DFT results

CdZnCl4 (C2/m) / PET-OMAD-S+D3(BJ) (machine-learned potential) / shear modulus (Hill average) 13.79 GPa / Young's modulus (Hill average) 35.58 GPa
cubic CdCuAl4O8 (F-43m, No. 216) / MACE-MPA-0 (machine-learned potential) / shear modulus (Hill average) 67.61 GPa / Young's modulus (Hill average) 178.8 GPa / highest zone-centre vibration of the computed cell 767.2 cm⁻¹ / energy of mixing from CuAl2O4 and CdAl2O4 in the Fd-3m structure 4.915 meV/atom / Poisson's ratio (Hill average) 0.322 / longitudinal speed of sound in a polycrystal 7.387 km/s
Cd4TeSe3 (P-43m) / bond-order (force field) / shear modulus (Hill average) 16.28 GPa / Young's modulus (Hill average) 43.21 GPa / highest zone-centre vibration of the computed cell 223.2 cm⁻¹ / energy of mixing from CdTe and CdSe in the F-43m structure 4.681 meV/atom / Poisson's ratio (Hill average) 0.328 / longitudinal speed of sound in a polycrystal 3.305 km/s
antifluorite dipotassium selenide / PET-OMat-S+D3(BJ) (machine-learned potential) / shear modulus (Hill average) 6.51 GPa / Young's modulus (Hill average) 17.62 GPa / elastic constant C11 30.37 GPa / elastic constant C12 14.92 GPa / elastic constant C44 5.81 GPa / Poisson's ratio (Hill average) 0.354
orthorhombic CdZnGeS4 (Imma, No. 74) / DFT-PBE (remark: doubtful) / shear modulus (Hill average) 21.86 GPa / Young's modulus (Hill average) 59.19 GPa / Poisson's ratio (Hill average) 0.354 / longitudinal speed of sound in a polycrystal 4.735 km/s / transverse speed of sound in a polycrystal 2.253 km/s / elastic Debye temperature 274.1 K
tetragonal MgBi2O6 (P4_2/mnm, No. 136) / DFT-r2SCAN (remark: doubtful: the smearing may have much effect on the result) / shear modulus (Hill average) 59.79 GPa / Young's modulus (Hill average) 157.2 GPa / elastic constant C11 161.7 GPa / elastic constant C12 133.1 GPa
La4Sc3InO12 (P-1) / MACE-MPA-0+D3(BJ) (machine-learned potential) / shear modulus (Hill average) 75.54 GPa / Young's modulus (Hill average) 195.7 GPa / highest zone-centre vibration of the computed cell 630.2 cm⁻¹ / energy of mixing from LaInO3 and LaScO3 in the Pnma structure 0.863 meV/atom
trigonal AlIn2Ga3Sb6 (P31m, No. 157) / DFT-PBEsol (remark: doubtful: the k-mesh, or the interpolation on it, may be too coarse) / shear modulus (Hill average) 22.75 GPa / Young's modulus (Hill average) 58.97 GPa / Poisson's ratio (Hill average) 0.296 / Vickers hardness (empirical estimate) 3.436 GPa / longitudinal speed of sound in a polycrystal 3.808 km/s / transverse speed of sound in a polycrystal 2.050 km/s